Computed values

Formula & Space group & Method & Remark & E_f [eV/atom] \\
\hline
Pd3Nb2S8 & P-3m1, #164 & PET-MAD-S 1.6+D3(BJ) (machine-learned potential) & - & -0.71 \\
TiFe2In & P4/mmm, #123 & r2SCAN & doubtful: it relaxed to a cell whose proportions differ from the given one's by over 8% & 0.01 \\
TaIr2 & P6422 & LAK & - & -0.51 \\
Sc3Ni2Si3 & Cmcm, #63 & PBE & - & -0.88 \\